First-principles data

We ran rev-vdW-DF2 on NbHgI4 (C2/m) and found that its volume per atom is 36.6 Å³/atom.
When LiLa2RuO6 (C2/m) (-2.4% biaxial strain in the (001) plane) is calculated with HLE16, the net spin moment is 0.30 μB per atom.
We ran r2SCAN on Ti3Rh2Cu (P-3m1) and found that its ρ is 7.795 g/cm^3, its mean nearest-neighbour distance is 2.654 Å, its lattice parameter a is 4.344 Å, its length of lattice vector c is 5.383 Å and its average Rh-site bond length (11 nearest neighbors) is 2.776 Å.
When ordered Ga0.5Al0.5As0.75Sb0.25 (R3m) is calculated with PBEsol, the G_Hill is 35.46 GPa, the Young's modulus E in the Hill approximation is 89.70 GPa, the C11 is 115.0 GPa, the C12 is 40.82 GPa, the C13 is 32.98 GPa and the C33 is 128.7 GPa.